compound	case	theory	remark	result
NH3 adsorbed on the Mo(110) surface with 2.3 preadsorbed EtCp ligands per nm²	1.75 nm² cell	rev-vdW-DF2	-	smallest bond length between N of the adsorbate and Mo of the surface 2.29 Å; nitrogen–hydrogen bond length in the adsorbate 1.02 Å
free pair of neutral osmium and iridium atoms	lowest electronic state found, relative to the separate atoms	scalar-relativistic MP2	not checked against measurements; lacks spin-orbit coupling, which matters here; far from CCSD(T), as second order isn't enough	interaction energy at a separation of 1.6 Å 7.918 eV; interaction energy at a separation of 1.8 Å -2.242 eV
In-Ga-Zn oxide (amorphous, 2:3:1 metal atomic ratio)	In atom (bonded to 5 O; 3.96 Å from the defect) at an O vacancy (charge 0; the missing O was bonded to 1 In and 2 Ga; nearest metals Ga at 1.6 Å, Ga at 1.6 Å, In at 2.3 Å, Ga at 3.5 Å and Ga at 3.8 Å)	HSE06 on r2SCAN geometries	such values missed their lab check, which had only other elements; a learned potential made the glass	indium-115 quadrupolar coupling C_Q -322 MHz
gaseous AlOI	name: iodooxoaluminium	G0W0@ωB97X-D3(BJ)//ωB97X-D3(BJ)	-	binding energy of occupied level 1, counted from the highest, with levels of like energy grouped 10.0 eV